With r2SCAN meta-GGA, we obtain for LaRh₃Si₂ (P6/mmm) a volume per atom of 17 Å³ per atom.